Simulation summary

With DFT-r2SCAN, we obtain for N on O's site with added H near the interface of amorphous HfO2 on amorphous InGa3Zn2O8 (0.6 Å into the amorphous InGa3Zn2O8 from interface 1) (remark: one site in one model; the passivant doesn't stay bonded at the defect; this method missed its lab check) an O–H bond length in charge state +6 of 0.968 Å, a harmonic O-H stretch wavenumber, charge state +6 of 3701 cm⁻¹, an anharmonic O-H stretch wavenumber, charge state +6 of 3517 cm⁻¹, a harmonic O-D bond-stretching wavenumber, charge state q = +6 of 2695 cm⁻¹ and an anharmonic O-deuterium stretching vibrational frequency in the +6 charge state of 2597 cm⁻¹.
Calculations on an O dangling bond (backed by one Ge) with added H near the interface of GeO2 on Ge(110) (z = 1.6 Å into amorphous GeO2, with z = 0 at interface 1) with DFT-r2SCAN (remark: one site in one model; this method missed its lab check) yield an O–H bond length in charge state 0 of 0.982 Å, a harmonic O-H stretch wavenumber, charge state 0 of 3349 cm⁻¹, an anharmonic O-H stretch wavenumber, charge state 0 of 3045 cm⁻¹, a harmonic O-D bond-stretching wavenumber, charge state q = 0 of 2438 cm⁻¹ and an anharmonic O-deuterium stretching vibrational frequency in the 0 charge state of 2278 cm⁻¹.
Calculations on C on N's site with added H near the interface of Al2O3 on GaN(0001) (distance from interface 1 1.5 Å, within GaN, (0001) Ga-face in contact with Al2O3) with DFT-r2SCAN (remark: one site in one model; its depth differs with its charge; this method missed its lab check) yield an O–H bond length in charge state 0 of 0.972 Å, a harmonic O-H stretch wavenumber, charge state 0 of 3654 cm⁻¹, an anharmonic O-H stretch wavenumber, charge state 0 of 3476 cm⁻¹, a harmonic O-D bond-stretching wavenumber, charge state q = 0 of 2660 cm⁻¹ and an anharmonic O-deuterium stretching vibrational frequency in the 0 charge state of 2565 cm⁻¹.
With DFT-r2SCAN, we obtain for a Si dangling bond (backed by three Si) with added OH near the interface of HfSiO4 on Si(001) (0.7 Å into the Si from interface 1, the upper (001) face of Si against HfSiO4) (remark: one site in one model; its depth differs with its charge; this method missed its lab check) an O–H bond length in charge state 0 of 0.971 Å, a harmonic O-H stretch wavenumber, charge state 0 of 3525 cm⁻¹, an anharmonic O-H stretch wavenumber, charge state 0 of 3254 cm⁻¹, a harmonic O-D bond-stretching wavenumber, charge state q = 0 of 2567 cm⁻¹ and an anharmonic O-deuterium stretching vibrational frequency in the 0 charge state of 2423 cm⁻¹.
Calculations on substitutional carbon (C_O) with additional hydrogen near the a-Al2O3/a-In3GaZn2O8 heterointerface (z = 0.3 Å into amorphous Al2O3, with z = 0 at interface 1) with DFT-r2SCAN (remark: one site in one model; the passivant doesn't stay bonded at the defect; this method missed its lab check) yield an O–H bond length in charge state +7 of 0.992 Å, a harmonic O-H stretch wavenumber, charge state +7 of 3166 cm⁻¹, an anharmonic O-H stretch wavenumber, charge state +7 of 2826 cm⁻¹, a harmonic O-D bond-stretching wavenumber, charge state q = +7 of 2305 cm⁻¹ and an anharmonic O-deuterium stretching vibrational frequency in the +7 charge state of 2127 cm⁻¹.
With DFT-r2SCAN, we obtain for V_O+NH near the interface of amorphous HfO2 on amorphous InGaZn4O7 (z = 0.2 Å into amorphous HfO2, with z = 0 at interface 1) (remark: one site in one model; the passivant doesn't stay bonded at the defect; the defect moves or rebonds away from this site; this method missed its lab check) an O–H bond length in charge state +4 of 0.975 Å, a harmonic O-H stretch wavenumber, charge state +4 of 3459 cm⁻¹, an anharmonic O-H stretch wavenumber, charge state +4 of 3165 cm⁻¹, a harmonic O-D bond-stretching wavenumber, charge state q = +4 of 2518 cm⁻¹ and an anharmonic O-deuterium stretching vibrational frequency in the +4 charge state of 2363 cm⁻¹.
With DFT-r2SCAN, we obtain for substitutional carbon (C_O) with additional hydrogen near the a-Al2O3/a-InGa3Zn2O8 heterointerface (z = 1.0 Å into amorphous InGa3Zn2O8, with z = 0 at interface 1) (remark: one site in one model; the passivant doesn't stay bonded at the defect; its depth differs with its charge; this method missed its lab check) an O–H bond length in charge state +7 of 0.975 Å, a harmonic O-H stretch wavenumber, charge state +7 of 3567 cm⁻¹, an anharmonic O-H stretch wavenumber, charge state +7 of 3355 cm⁻¹, a harmonic O-D bond-stretching wavenumber, charge state q = +7 of 2597 cm⁻¹ and an anharmonic O-deuterium stretching vibrational frequency in the +7 charge state of 2484 cm⁻¹.
With DFT-r2SCAN, we obtain for substitutional copper (Cu_Ga) with additional hydrogen near the a-SiO2/a-InGaZnO4 heterointerface (z = 2.8 Å into amorphous InGaZnO4, with z = 0 at interface 1) (remark: one site in one model; this method missed its lab check) an O–H bond length in charge state 0 of 0.988 Å, a harmonic O-H stretch wavenumber, charge state 0 of 3260 cm⁻¹, an anharmonic O-H stretch wavenumber, charge state 0 of 2921 cm⁻¹, a harmonic O-D bond-stretching wavenumber, charge state q = 0 of 2373 cm⁻¹ and an anharmonic O-deuterium stretching vibrational frequency in the 0 charge state of 2197 cm⁻¹.
With DFT-r2SCAN, we obtain for O vacancy decorated with 2 H atoms near the amorphous La2O3/amorphous SiO2 interface (z = 0.5 Å into amorphous La2O3, with z = 0 at interface 1) (remark: one site in one model; the passivant doesn't stay bonded at the defect; this method missed its lab check) an O–H bond length in charge state +4 of 0.967 Å, a harmonic O-H stretch wavenumber, charge state +4 of 3738 cm⁻¹, an anharmonic O-H stretch wavenumber, charge state +4 of 3565 cm⁻¹, a harmonic O-D bond-stretching wavenumber, charge state q = +4 of 2721 cm⁻¹ and an anharmonic O-deuterium stretching vibrational frequency in the +4 charge state of 2629 cm⁻¹.
With DFT-r2SCAN, we obtain for Sn on Zn's site with added H near the interface of amorphous Al2O3 on ZnO(11-20) (2.3 Å from interface 1 on the ZnO side) (remark: one site in one model; this method missed its lab check) an O–H bond length in charge state +3 of 0.984 Å, a harmonic O-H stretch wavenumber, charge state +3 of 3380 cm⁻¹, an anharmonic O-H stretch wavenumber, charge state +3 of 3101 cm⁻¹, a harmonic O-D bond-stretching wavenumber, charge state q = +3 of 2461 cm⁻¹ and an anharmonic O-deuterium stretching vibrational frequency in the +3 charge state of 2314 cm⁻¹.